Calculations on Nb5SnGe2 (I4/mcm) with r²SCAN yield a reflectance at 450 nm of 47 %, a reflectance at 550 nm of 49 %, a reflectance at 633 nm of 53 % and a reflectance at 650 nm of 53 %.
With r²SCAN, we obtain for Mg8Pd2Au (C2/m, No. 12) a reflectance at 450 nm of 73 %, a reflectance at 550 nm of 77 %, a reflectance at 633 nm of 78 % and a reflectance at 650 nm of 77 %.
Calculations on La2Ir4Ga3Sn (P-4m2, No. 115) with r²SCAN yield a reflectance at 450 nm of 52 %, a reflectance at 550 nm of 52 %, a reflectance at 633 nm of 55 % and a reflectance at 650 nm of 56 %.
Calculations on Sc4SbN3 (P6_3/mmc, No. 194) with r²SCAN yield a reflectance at 450 nm of 21 %, a reflectance at 550 nm of 38 %, a reflectance at 633 nm of 53 % and a reflectance at 650 nm of 56 %.
Calculations on Sc3Ni6Ge2 (Im-3m, No. 229) with r²SCAN yield a reflectance at 450 nm of 54 %, a reflectance at 550 nm of 62 %, a reflectance at 633 nm of 69 % and a reflectance at 650 nm of 69 %.
With r²SCAN, we obtain for LaCu5Al7 (Imm2, No. 44) a reflectance at 450 nm of 65 %, a reflectance at 550 nm of 63 %, a reflectance at 633 nm of 62 % and a reflectance at 650 nm of 62 %.
Calculations on Y2Pt8Sb (Amm2) with r²SCAN yield a reflectance at 450 nm of 52 %, a reflectance at 550 nm of 58 %, a reflectance at 633 nm of 61 % and a reflectance at 650 nm of 61 %.
Calculations on Sr2LaIn2Sb4 (C2/m) with r2SCAN+rVV10 yield a reflectance at 450 nm of 47 %, a reflectance at 550 nm of 41 %, a reflectance at 633 nm of 41 % and a reflectance at 650 nm of 41 %.
Calculations on Ca2Ag3Sn4 (Fmmm, No. 69) with r²SCAN yield a reflectance at 450 nm of 64 %, a reflectance at 550 nm of 71 %, a reflectance at 633 nm of 73 % and a reflectance at 650 nm of 73 %.
With r²SCAN, we obtain for SrIr2CuGa4 (R-3m, No. 166) a reflectance at 450 nm of 46 %, a reflectance at 550 nm of 52 %, a reflectance at 633 nm of 60 % and a reflectance at 650 nm of 60 %.
With r²SCAN, we obtain for Ca4AuN2 (Cmcm, No. 63) a reflectance at 450 nm of 37 %, a reflectance at 550 nm of 31 %, a reflectance at 633 nm of 29 % and a reflectance at 650 nm of 30 %.
Calculations on ScHf5Rh6 (Cmmm, No. 65) with r²SCAN yield a reflectance at 450 nm of 31 %, a reflectance at 550 nm of 32 %, a reflectance at 633 nm of 52 % and a reflectance at 650 nm of 55 %.
With r²SCAN, we obtain for Zr3Ru2Cu (P4/mmm, No. 123) a reflectance at 450 nm of 45 %, a reflectance at 550 nm of 52 %, a reflectance at 633 nm of 56 % and a reflectance at 650 nm of 57 %.
Calculations on Ti8Sb (I4/mmm, No. 139) with r²SCAN yield a reflectance at 450 nm of 51 %, a reflectance at 550 nm of 49 %, a reflectance at 633 nm of 56 % and a reflectance at 650 nm of 57 %.
With r²SCAN, we obtain for Zn2Ga8Sn (Cmmm, No. 65) a reflectance at 450 nm of 75 %, a reflectance at 550 nm of 77 %, a reflectance at 633 nm of 78 % and a reflectance at 650 nm of 78 %.
Calculations on Pd5Ga2 (Pnma) with r²SCAN yield a reflectance at 450 nm of 57 %, a reflectance at 550 nm of 60 %, a reflectance at 633 nm of 61 % and a reflectance at 650 nm of 61 %.
Calculations on Y2RuAuAl4 (Amm2, No. 38) with r²SCAN yield a reflectance at 450 nm of 49 %, a reflectance at 550 nm of 52 %, a reflectance at 633 nm of 55 % and a reflectance at 650 nm of 56 %.
With r²SCAN, we obtain for Mg2RuRhAs2 (Ibam, No. 72) a reflectance at 450 nm of 37 %, a reflectance at 550 nm of 37 %, a reflectance at 633 nm of 36 % and a reflectance at 650 nm of 37 %.
Calculations on BaCa2Al9 (R-3m, No. 166) with r²SCAN yield a reflectance at 450 nm of 65 %, a reflectance at 550 nm of 64 %, a reflectance at 633 nm of 68 % and a reflectance at 650 nm of 69 %.
With r²SCAN, we obtain for La3Ni4Ga4 (I-43m, No. 217) a reflectance at 450 nm of 50 %, a reflectance at 550 nm of 56 %, a reflectance at 633 nm of 56 % and a reflectance at 650 nm of 56 %.
Calculations on Ni5Cu2Zn (I4/mmm, No. 139) with r²SCAN yield a reflectance at 450 nm of 57 %, a reflectance at 550 nm of 66 %, a reflectance at 633 nm of 67 % and a reflectance at 650 nm of 68 %.
With r²SCAN, we obtain for LaGa3 (P6_3/mmc, No. 194) a reflectance at 450 nm of 61 %, a reflectance at 550 nm of 64 %, a reflectance at 633 nm of 69 % and a reflectance at 650 nm of 69 %.
With r²SCAN, we obtain for CaMg2Ga2 (I4/mmm, No. 139) a reflectance at 450 nm of 43 %, a reflectance at 550 nm of 63 %, a reflectance at 633 nm of 71 % and a reflectance at 650 nm of 71 %.
With r²SCAN, we obtain for SrPt2Al9 (I4_1/amd, No. 141) a reflectance at 450 nm of 63 %, a reflectance at 550 nm of 63 %, a reflectance at 633 nm of 67 % and a reflectance at 650 nm of 68 %.
With r²SCAN, we obtain for Ba2Ni2Cu (Immm, No. 71) a reflectance at 450 nm of 50 %, a reflectance at 550 nm of 50 %, a reflectance at 633 nm of 52 % and a reflectance at 650 nm of 52 %.
Calculations on YSc2MgCu4 (R-3m) with r²SCAN yield a reflectance at 450 nm of 41 %, a reflectance at 550 nm of 49 %, a reflectance at 633 nm of 56 % and a reflectance at 650 nm of 58 %.
With r²SCAN, we obtain for LaNiAsN (P4/nmm, No. 129) a reflectance at 450 nm of 36 %, a reflectance at 550 nm of 31 %, a reflectance at 633 nm of 29 % and a reflectance at 650 nm of 28 %.
Calculations on ordered Sr0.5Ca0.5Si2 (I-4m2, No. 119) with r²SCAN yield a reflectance at 450 nm of 39 %, a reflectance at 550 nm of 41 %, a reflectance at 633 nm of 55 % and a reflectance at 650 nm of 58 %.
Calculations on V2ZnGa (P4/mmm, No. 123) with r²SCAN yield a reflectance at 450 nm of 57 %, a reflectance at 550 nm of 52 %, a reflectance at 633 nm of 52 % and a reflectance at 650 nm of 52 %.
With r²SCAN, we obtain for Cu5Al2Si (I4/mmm, No. 139) a reflectance at 450 nm of 55 %, a reflectance at 550 nm of 70 %, a reflectance at 633 nm of 75 % and a reflectance at 650 nm of 75 %.
Calculations on Pt2CuB (Cmcm, No. 63) with r²SCAN yield a reflectance at 450 nm of 54 %, a reflectance at 550 nm of 57 %, a reflectance at 633 nm of 55 % and a reflectance at 650 nm of 54 %.
Calculations on Ba4MnTa3O12 (Im-3m, No. 229) with r2SCAN+U yield a reflectance at 450 nm of 13 %, a reflectance at 550 nm of 10 %, a reflectance at 633 nm of 10 % and a reflectance at 650 nm of 10 %.